| Formula | Space group | Case | Theory | Result | experiment |
|---|---|---|---|---|---|
| BaSrGe2S6 | P-6m2 | - | DFT (PBE) | density 3.964 g/cm³; mean distance to the nearest neighbour 2.607 Å; lattice constant a 6.737 Å; lattice constant c 5.995 Å; mean distance from the Ge site to its 6 nearest neighbours 2.417 Å | - |
| CsTlCl3 | Fm-3m | - | r2SCAN meta-GGA | density 4.234 g/cm³; mean distance to the nearest neighbour 2.912 Å; lattice constant a 11.16 Å; mean distance from the Cl site to its first shell of neighbours 2.606 Å | - |
| blue gold (AuIn₂) | - | (001) in-plane biaxial strain of +1% | DFT (PBEsol) | density 10.12 g/cm³; mean distance to the nearest neighbour 2.833 Å; shortest distance from Au to its first shell of neighbours 2.833 Å; longest distance from Au to its first shell of neighbours 2.833 Å; strain normal to the (001) plane -1.032 % | unstrained AuIn2 (Fm-3m): density 10.3 g/cm³ |
| In5NP2As2 | R3m | - | r2SCAN meta-GGA | density 5.385 g/cm³; mean distance to the nearest neighbour 2.461 Å; lattice constant a 4.111 Å; lattice constant c 50.56 Å; mean distance from the In site to its first shell of neighbours 2.515 Å | - |
| Ag4 Br1 Cl5 Hg2 | #156 | - | DFT (PBE) | density 4.697 g/cm³; mean distance to the nearest neighbour 2.662 Å; lattice constant a 4.421 Å; lattice constant c 22.76 Å; mean distance from the Hg site to its first shell of neighbours 3.328 Å | - |
| Li1 Pt2 S3 | #166 | - | DFT (PBEsol) | density 7.344 g/cm³; mean distance to the nearest neighbour 2.415 Å; lattice constant a 7.031 Å; lattice constant c 15.63 Å; mean distance from the Li site to its 6 nearest neighbours 2.879 Å | - |
| Ag2 Au1 In2 | #41 | - | DFT (PBEsol) | density 10.37 g/cm³; mean distance to the nearest neighbour 2.741 Å; lattice constant a 7.453 Å; lattice constant b 5.812 Å; lattice constant c 9.502 Å; mean distance from the In site to its 10 nearest neighbours 3.014 Å | - |
| SnO | F-43m | - | rVV10 | density 5.394 g/cm³; mean distance to the nearest neighbour 2.379 Å; lattice constant a 5.494 Å; shortest distance from Sn to another atom 2.379 Å | SnO (tetragonal, P4/nmm): density 6.446 g/cm³ |
| Al1 B4 V1 | #47 | - | DFT (PBE) | density 4.148 g/cm³; mean distance to the nearest neighbour 1.927 Å; lattice constant a 2.981 Å; lattice constant b 3.131 Å; lattice constant c 5.196 Å; mean distance from the V site to its 12 nearest neighbours 2.331 Å | - |
| B2 Co3 Lu1 | #191 | - | DFT (PBEsol) | density 10.05 g/cm³; mean distance to the nearest neighbour 2.181 Å; lattice constant a 4.894 Å; lattice constant c 2.975 Å; mean distance from the Lu site to its 20 nearest neighbours 2.863 Å | a = 4.959, c = 3.035 Å (298 K) |
| TiVCSi | R3m | - | r2SCAN meta-GGA | density 4.720 g/cm³; mean distance to the nearest neighbour 2.192 Å; lattice constant a 2.966 Å; lattice constant c 19.24 Å; mean distance from the Ti site to its 3 nearest neighbours 2.085 Å | - |
| Ag1 Co2 Ir1 | #156 | - | DFT (PBE) | density 12.67 g/cm³; mean distance to the nearest neighbour 2.531 Å; lattice constant a 2.688 Å; lattice constant c 8.754 Å; mean distance from the Ir site to its 12 nearest neighbours 2.727 Å | - |